| Formula | Space group | Case | Theory | Conduction band minimum below the vacuum level [eV] |
|---|---|---|---|---|
| C9H11Cd2NO13 | P-1 | (001)-oriented surface, outermost layer a half layer of H, subsurface H2O, from the bulk band edges | HSE06 | 2.61 |